{"formula": "CsRb2AgF4", "sg": "Cmcm", "xc": "r2SCAN shifted to the HSE06 gap", "refractive index in the long-wavelength limit": 1.51, "optical permittivity ε_opt": 2.27, "n at 589 nm": 1.52, "long-wavelength Δn": 0.011, "Δn(589 nm)": 0.012, "Abbe number V_d": 63}
{"formula": "NaHg2InS4", "sg": "I-42m", "xc": "r2SCAN+rVV10 shifted to the HSE06 gap", "refractive index in the long-wavelength limit": 2.44, "optical permittivity ε_opt": 5.95, "n at 589 nm": 2.69, "long-wavelength Δn": 0.059, "Δn(589 nm)": 0.127, "optical absorption edge at 1 μm⁻¹ (direct transitions only) [eV]": 1.68}
{"formula": "BiAuIn4Se8", "sg": "R3m", "xc": "r2SCAN shifted to the HSE06 gap+SOC", "refractive index in the long-wavelength limit": 3.57, "optical permittivity ε_opt": 12.8, "n at 589 nm": 3.81, "long-wavelength Δn": 0.132, "Δn(589 nm)": 0.077, "optical absorption edge at 1 μm⁻¹ (direct transitions only) [eV]": 0.50}
{"formula": "KUI6", "sg": "C2/m", "xc": "r2SCAN+rVV10 shifted to the HSE06 gap", "refractive index in the long-wavelength limit": 2.17, "optical permittivity ε_opt": 4.73, "n at 589 nm": 2.49, "long-wavelength Δn": 0.047, "Δn(589 nm)": 0.425, "optical absorption edge at 1 μm⁻¹ (direct transitions only) [eV]": 1.83}
{"formula": "Gd2VO4(PO4)", "sg": "I-4m2", "xc": "r2SCAN shifted to the HSE06 gap", "refractive index in the long-wavelength limit": 1.91, "optical permittivity ε_opt": 3.65, "n at 589 nm": 1.95, "long-wavelength Δn": 0.130, "Δn(589 nm)": 0.140, "Abbe number V_d": 36}
{"formula": "Cs2LiCl3", "sg": "Cmcm", "xc": "r2SCAN+rVV10 shifted to the HSE06 gap", "refractive index in the long-wavelength limit": 1.64, "optical permittivity ε_opt": 2.70, "n at 589 nm": 1.66, "long-wavelength Δn": 0.008, "Δn(589 nm)": 0.009, "Abbe number V_d": 50}
{"formula": "FrK2CrO4", "sg": "I-42m", "xc": "r2SCAN+U shifted to the HSE06 gap", "refractive index in the long-wavelength limit": 1.74, "optical permittivity ε_opt": 3.04, "n at 589 nm": 1.78, "long-wavelength Δn": 0.012, "Δn(589 nm)": 0.013, "optical absorption edge at 1 μm⁻¹ (direct transitions only) [eV]": 2.53}
{"formula": "SrCaSi", "sg": "P4/nmm", "xc": "r2SCAN shifted to the HSE06 gap", "refractive index in the long-wavelength limit": 3.16, "optical permittivity ε_opt": 9.96, "n at 589 nm": 3.24, "long-wavelength Δn": 0.037, "Δn(589 nm)": 0.038, "optical absorption edge at 1 μm⁻¹ (direct transitions only) [eV]": 0.98}
{"formula": "RaBrCl", "sg": "Pnma", "xc": "r2SCAN+rVV10 shifted to the HSE06 gap", "refractive index in the long-wavelength limit": 1.83, "optical permittivity ε_opt": 3.34, "n at 589 nm": 1.86, "long-wavelength Δn": 0.007, "Δn(589 nm)": 0.008, "Abbe number V_d": 40}
{"formula": "SrPdO(AsO4)", "sg": "C2/c", "xc": "r2SCAN shifted to the HSE06 gap", "refractive index in the long-wavelength limit": 2.82, "optical permittivity ε_opt": 7.97, "long-wavelength Δn": 2.180, "Δn(589 nm)": 0.279, "optical absorption edge at 1 μm⁻¹ (direct transitions only) [eV]": 1.59, "calculated absorption onset relative to the band gap [eV]": 0.12}
{"formula": "PbSe", "sg": "Cmcm", "xc": "r2SCAN shifted to the HSE06 gap+SOC", "refractive index in the long-wavelength limit": 4.20, "optical permittivity ε_opt": 17.6, "n at 589 nm": 4.59, "long-wavelength Δn": 0.966, "Δn(589 nm)": 0.625, "optical absorption edge at 1 μm⁻¹ (direct transitions only) [eV]": 0.91, "measured": "PbSe (Fm-3m): refractive index = 4.624 (at 1060 nm), electronic permittivity = 22.9 (low temperature)"}
{"formula": "K2MgNp2Se6", "sg": "C2/m", "xc": "r2SCAN+rVV10 shifted to the HSE06 gap", "refractive index in the long-wavelength limit": 2.28, "optical permittivity ε_opt": 5.18, "n at 589 nm": 2.44, "long-wavelength Δn": 0.221, "Δn(589 nm)": 0.317, "optical absorption edge at 1 μm⁻¹ (direct transitions only) [eV]": 2.63}
{"formula": "CuNiFeF6", "sg": "P42nm", "xc": "r2SCAN+U shifted to the HSE06 gap", "refractive index in the long-wavelength limit": 2.05, "optical permittivity ε_opt": 4.20, "n at 589 nm": 0.96, "long-wavelength Δn": 0.215, "Δn(589 nm)": 0.312, "optical absorption edge at 1 μm⁻¹ (direct transitions only) [eV]": 1.29}
{"formula": "C10H24Br2GeP2", "sg": "C2/c", "xc": "r2SCAN+rVV10 shifted to the HSE06 gap", "refractive index in the long-wavelength limit": 1.82, "optical permittivity ε_opt": 3.32, "n at 589 nm": 1.87, "long-wavelength Δn": 0.118, "Δn(589 nm)": 0.144, "Abbe number V_d": 26}
{"formula": "PrTm3S6", "sg": "P21/m", "xc": "r2SCAN shifted to the HSE06 gap", "refractive index in the long-wavelength limit": 2.49, "optical permittivity ε_opt": 6.22, "n at 589 nm": 2.66, "long-wavelength Δn": 0.023, "Δn(589 nm)": 0.034, "optical absorption edge at 1 μm⁻¹ (direct transitions only) [eV]": 2.47}
{"formula": "PbCuScSe2S", "sg": "Cmcm", "xc": "r2SCAN shifted to the HSE06 gap+SOC", "refractive index in the long-wavelength limit": 3.29, "optical permittivity ε_opt": 10.8, "n at 589 nm": 4.11, "long-wavelength Δn": 0.083, "Δn(589 nm)": 0.166, "optical absorption edge at 1 μm⁻¹ (direct transitions only) [eV]": 2.17}
{"formula": "SrBe2MnF8", "sg": "C2/m", "xc": "r2SCAN+U shifted to the HSE06 gap", "refractive index in the long-wavelength limit": 1.40, "optical permittivity ε_opt": 1.96, "n at 589 nm": 1.41, "long-wavelength Δn": 0.017, "Δn(589 nm)": 0.017, "Abbe number V_d": 110}
{"formula": "KNd(NH2)4", "sg": "C2/c", "xc": "r2SCAN shifted to the HSE06 gap", "refractive index in the long-wavelength limit": 1.66, "optical permittivity ε_opt": 2.75, "n at 589 nm": 1.69, "long-wavelength Δn": 0.036, "Δn(589 nm)": 0.046, "Abbe number V_d": 31}
{"formula": "Nb2SeSBr2", "sg": "Imm2", "xc": "r2SCAN shifted to the HSE06 gap", "refractive index in the long-wavelength limit": 3.05, "optical permittivity ε_opt": 9.33, "n at 589 nm": 2.05, "long-wavelength Δn": 0.213, "Δn(589 nm)": 1.274, "optical absorption edge at 1 μm⁻¹ (direct transitions only) [eV]": 0.89}
{"formula": "Al2CrF9", "sg": "P-3m1", "xc": "r2SCAN+U shifted to the HSE06 gap", "refractive index in the long-wavelength limit": 1.40, "optical permittivity ε_opt": 1.95, "n at 589 nm": 1.40, "long-wavelength Δn": 0.003, "Δn(589 nm)": 0.003, "Abbe number V_d": 93}
{"formula": "Sr2Hf7O16", "sg": "R-3", "xc": "r2SCAN shifted to the HSE06 gap", "refractive index in the long-wavelength limit": 2.00, "optical permittivity ε_opt": 4.01, "n at 589 nm": 2.03, "long-wavelength Δn": 0.031, "Δn(589 nm)": 0.034, "Abbe number V_d": 48}
{"formula": "GaAs", "sg": "P42/mnm", "xc": "r2SCAN+rVV10 shifted to the HSE06 gap", "refractive index in the long-wavelength limit": 3.16, "optical permittivity ε_opt": 9.98, "n at 589 nm": 3.56, "long-wavelength Δn": 0.090, "Δn(589 nm)": 0.118, "optical absorption edge at 1 μm⁻¹ (direct transitions only) [eV]": 1.57, "measured": "GaAs (F-43m): refractive index = 3.6 (at 1-2 THz); GaAs (zincblende, F-43m): electronic permittivity = 10.6 (300 K)"}
{"formula": "LiSrPuCl6", "sg": "P-31c", "xc": "r2SCAN+rVV10 shifted to the HSE06 gap", "refractive index in the long-wavelength limit": 1.67, "optical permittivity ε_opt": 2.77, "n at 589 nm": 1.68, "long-wavelength Δn": 0.023, "Δn(589 nm)": 0.025, "Abbe number V_d": 54}
{"formula": "K2BaSbF", "sg": "P4/mmm", "xc": "r2SCAN+rVV10 shifted to the HSE06 gap", "refractive index in the long-wavelength limit": 2.55, "optical permittivity ε_opt": 6.53, "n at 589 nm": 2.78, "long-wavelength Δn": 0.409, "Δn(589 nm)": 0.153, "optical absorption edge at 1 μm⁻¹ (direct transitions only) [eV]": 1.17}
{"formula": "K2LiIrF6", "sg": "Fm-3m", "xc": "r2SCAN shifted to the HSE06 gap", "refractive index in the long-wavelength limit": 1.55, "optical permittivity ε_opt": 2.41, "n at 589 nm": 1.56, "Abbe number V_d": 76, "optical absorption edge at 1 μm⁻¹ (direct transitions only) [eV]": 4.88, "calculated absorption onset relative to the band gap [eV]": 0.28}
{"formula": "RbTl2In3F12", "sg": "R-3m", "xc": "r2SCAN shifted to the HSE06 gap", "refractive index in the long-wavelength limit": 1.56, "optical permittivity ε_opt": 2.45, "n at 589 nm": 1.59, "long-wavelength Δn": 0.034, "Δn(589 nm)": 0.037, "Abbe number V_d": 38}
{"formula": "CaHI2", "sg": "C2/m", "xc": "r2SCAN shifted to the HSE06 gap+SOC", "refractive index in the long-wavelength limit": 1.86, "optical permittivity ε_opt": 3.46, "n at 589 nm": 1.91, "long-wavelength Δn": 0.044, "Δn(589 nm)": 0.049, "Abbe number V_d": 25}
{"formula": "ZnNiVO4", "sg": "C2221", "xc": "r2SCAN+U shifted to the HSE06 gap", "refractive index in the long-wavelength limit": 2.18, "optical permittivity ε_opt": 4.74, "n at 589 nm": 2.27, "long-wavelength Δn": 0.128, "Δn(589 nm)": 0.156, "Abbe number V_d": 16}
{"formula": "C12H15ClN2OS", "sg": "P-1", "xc": "r2SCAN+rVV10 shifted to the HSE06 gap", "refractive index in the long-wavelength limit": 1.72, "optical permittivity ε_opt": 2.97, "n at 589 nm": 1.76, "long-wavelength Δn": 0.170, "Δn(589 nm)": 0.187, "Abbe number V_d": 30}
{"formula": "CsAu3S2", "sg": "P-3m1", "xc": "r2SCAN+rVV10 shifted to the HSE06 gap", "refractive index in the long-wavelength limit": 2.44, "optical permittivity ε_opt": 5.95, "n at 589 nm": 2.64, "long-wavelength Δn": 0.226, "Δn(589 nm)": 0.329, "optical absorption edge at 1 μm⁻¹ (direct transitions only) [eV]": 2.71}
{"formula": "YCrS3", "sg": "Pnma", "xc": "r2SCAN shifted to the HSE06 gap", "refractive index in the long-wavelength limit": 3.09, "optical permittivity ε_opt": 9.55, "n at 589 nm": 3.77, "long-wavelength Δn": 0.218, "Δn(589 nm)": 0.556, "optical absorption edge at 1 μm⁻¹ (direct transitions only) [eV]": 1.72}
{"formula": "Li2InGaSe4", "sg": "I-4", "xc": "r2SCAN+rVV10 shifted to the HSE06 gap", "refractive index in the long-wavelength limit": 2.33, "optical permittivity ε_opt": 5.45, "n at 589 nm": 2.48, "long-wavelength Δn": 0.010, "Δn(589 nm)": 0.021, "Abbe number V_d": 11}